DFT results

formula; symmetry; system; theory; remark; result
triclinic C26H26O2N10S14; P-1, no. 2; -; HSE06+D3; -; E_form 0.03 eV atom⁻¹
triclinic Zr3HfTh2Se6S6; P-1, no. 2; -; DFT-HSE06; -; "calculated Eg^dir 1.03 eV; calculated band gap with SOC 0.99 eV"
cubic Co7B; Im-3m, no. 229; (110) facet; DFT-r2SCAN; perhaps lowered by a distortion; surface energy σ 2.09 J/m²
K3Ir2O6F3; R-3c; -; DFT-HSE06; -; calculated Eg^dir 2.36 eV